Calculated properties

a-InZnO (In:Zn = 1:3), Zn atom (neighbours O at 2.04, 2.04, 2.07 and 2.08 Å; H at 1.68 Å; nearest metal Zn at 2.72 Å; 1.68 Å from the defect) at interstitial H (charge -1; as H on metal; nearest metals Zn at 1.7 Å, Zn at 1.7 Å, Zn at 2.6 Å, In at 3.0 Å and Zn at 3.1 Å) by HSE06 on r2SCAN geometries (remark: such values missed their lab check; a learned potential made the glass; usually not the lowest form at this charge; includes a lasting rearrangement of the glass) → C_Q(⁶⁷Zn) 18.5 MHz, quadrupolar asymmetry 0.57
amorphous InGaZnO4 quenched at 3 K/ps, Zn atom (neighbours O at 1.80, 1.85 and 1.99 Å; nearest metal Zn at 2.85 Å; 2.4 Å from the defect) at an O vacancy (charge +2; the missing O was bonded to 2 In, 1 Ga and 1 Zn; nearest metals In at 2.3 Å, Zn at 2.4 Å, In at 2.4 Å, Ga at 2.7 Å and Zn at 3.2 Å) by LAK on r2SCAN geometries (remark: such values missed their lab check; a learned potential made the glass; the sign means little, as η is near 1) → C_Q(⁶⁷Zn) 52.4 MHz, quadrupolar asymmetry 0.85
amorphous multicomponent oxide with In, Ga and Zn cations in a mole ratio of 1:2:1, Zn atom (bonded to 4 O; to 5 O without the defect; 2.59 Å from the defect) at an O vacancy holding one H (charge +1; as H on metal; the missing O was bonded to 1 In, 2 Ga and 1 Zn; nearest metals Ga at 1.8 Å, In at 2.0 Å, Ga at 2.5 Å, Zn at 2.6 Å and Ga at 3.7 Å) by HSE06 on r2SCAN geometries (remark: such values missed their lab check; a learned potential made the glass; the sign means little, as η is near 1) → C_Q(⁶⁷Zn) 14.2 MHz
amorphous In-Ga-Zn oxide (In:Ga:Zn = 3:1:2), Zn atom (bonded to 4 O; 3.82 Å from the defect) at interstitial H (charge -1; as a hydroxyl; nearest metals In at 2.6 Å, In at 2.6 Å, Ga at 2.7 Å, Zn at 2.8 Å and In at 3.1 Å) by HSE06 on r2SCAN geometries (remark: such values missed their lab check; a learned potential made the glass; it may ionize in a larger cell; metals trap two of the electrons, and in HSE06 such forms are almost never as stable as charge +1) → C_Q(⁶⁷Zn) 21.7 MHz
amorphous multicomponent oxide with In, Ga and Zn cations in a mole ratio of 1:3:6, Zn atom (bonded to 4 O; 2.68 Å from the defect) at interstitial H (charge -1; as a hydroxyl; nearest metals Zn at 2.4 Å, Zn at 2.7 Å, In at 2.7 Å, In at 2.7 Å and In at 2.8 Å) by LAK on r2SCAN geometries (remark: such values missed their lab check; a learned potential made the glass; metals trap two of the electrons, and in HSE06 such forms are almost never as stable as charge +1; includes a lasting rearrangement of the glass) → C_Q(⁶⁷Zn) 14.1 MHz
a-InZnO (In:Zn = 1:5), Zn atom (bonded to 4 O at 1.92 to 2.15 Å), melt-quench model no. 1, without defects by r2SCAN (remark: such values missed their lab check; a learned potential made the glass) → C_Q(⁶⁷Zn) 20.3 MHz, quadrupolar asymmetry 0.33
amorphous multicomponent oxide with In, Ga and Zn cations in a mole ratio of 2:2:1, Zn atom (bonded to 3 O at 1.85 to 2.03 Å), melt-quench model no. 3, without defects by r2SCAN with semicore states (remark: such values missed their lab check; a learned potential made the glass) → C_Q(⁶⁷Zn) 49.1 MHz
amorphous In-Ga-Zn oxide (In:Ga:Zn = 4:2:3), Zn atom (bonded to 4 O; 3.95 Å from the defect) at interstitial H (charge -1; as H on metal; nearest metals In at 1.9 Å, In at 1.9 Å, Zn at 3.5 Å, Zn at 3.5 Å and In at 3.6 Å) by HSE06 on r2SCAN geometries (remark: such values missed their lab check; a learned potential made the glass; usually not the lowest form at this charge; includes a lasting rearrangement of the glass) → C_Q(⁶⁷Zn) -25.4 MHz
amorphous multicomponent oxide with In, Ga and Zn cations in a mole ratio of 1:1:4, Zn atom (bonded to 4 O at 1.94 to 2.06 Å), melt-quench model no. 2, without defects by r2SCAN (remark: such values missed their lab check; a learned potential made the glass) → C_Q(⁶⁷Zn) 12.6 MHz, quadrupolar asymmetry 0.86
amorphous In-Ga-Zn oxide (In:Ga:Zn = 1:3:2), Zn atom (bonded to 5 O at 1.96 to 2.42 Å), defect-free, quenched sample 3 by r2SCAN (remark: such values missed their lab check; a learned potential made the glass) → C_Q(⁶⁷Zn) 18.6 MHz, quadrupolar asymmetry 0.26
amorphous Ga-Zn oxide (Ga:Zn = 1:5), Zn atom (bonded to 4 O; 3.68 Å from the defect) at interstitial H (charge -1; as H on metal; nearest metals Zn at 1.6 Å, Zn at 1.8 Å, Zn at 1.9 Å, Zn at 3.3 Å and Zn at 3.4 Å) by HSE06 on r2SCAN geometries (remark: such values missed their lab check; a learned potential made the glass; usually not the lowest form at this charge) → C_Q(⁶⁷Zn) -18.0 MHz
amorphous multicomponent oxide with In, Ga and Zn cations in a mole ratio of 1:1:2, Zn atom (bonded to 4 O; 3.26 Å from the defect) at an O vacancy (charge +2; the missing O was bonded to 2 In and 2 Zn; nearest metals In at 2.0 Å, Zn at 2.4 Å, In at 2.5 Å, Zn at 3.2 Å and Zn at 3.3 Å) by r2SCAN (remark: such values missed their lab check; a learned potential made the glass; includes a lasting rearrangement of the glass) → C_Q(⁶⁷Zn) -26.4 MHz, quadrupolar asymmetry 0.67
amorphous multicomponent oxide with In, Ga and Zn cations in a mole ratio of 5:1:6, Zn atom (bonded to 4 O at 1.95 to 2.00 Å), melt-quench model no. 4, without defects by LAK on r2SCAN geometries (remark: such values missed their lab check; a learned potential made the glass) → C_Q(⁶⁷Zn) 21.6 MHz
a-InZnO (In:Zn = 1:1), Zn atom (with a share of the trapped electrons; neighbours O at 1.96, 2.07 and 2.09 Å; nearest metal In at 2.61 Å; 3.09 Å from the defect) at interstitial H (charge -1; as a hydroxyl; nearest metals In at 2.7 Å, In at 2.7 Å, In at 2.9 Å, In at 3.1 Å and Zn at 3.1 Å) by HSE06 on r2SCAN geometries (remark: such values missed their lab check; a learned potential made the glass; it may ionize in a larger cell; metals trap two of the electrons, and in HSE06 such forms are almost never as stable as charge +1; includes a lasting rearrangement of the glass) → C_Q(⁶⁷Zn) -16.6 MHz, quadrupolar asymmetry 0.78
amorphous multicomponent oxide with In, Ga and Zn cations in a mole ratio of 5:1:3, Zn atom (bonded to 4 O; 3.66 Å from the defect) at interstitial H (charge +1; as a hydroxyl; nearest metals In at 2.3 Å, In at 2.5 Å, In at 2.6 Å, Ga at 2.6 Å and In at 3.2 Å) by r2SCAN (remark: such values missed their lab check; a learned potential made the glass) → C_Q(⁶⁷Zn) -24.4 MHz, quadrupolar asymmetry 0.47